Calculations on a surface Ge atom (bonded to 3 Ge, and to C of the adsorbate; 0.6 Å below the adsorbate-free surface's top heavy atom) beside intact adsorbed CF3COOH on pristine p(2×2)-reconstructed Ge(100) with buckled dimers (coverage 0.78 per nm²) with r²SCAN+rVV10 yield a shortest Ge–Ge bond length of 2.43 Å, a max. Ge-Ge bond distance of 2.46 Å and a distance from surface Ge to the bonded C atom of the adsorbate of 2.07 Å.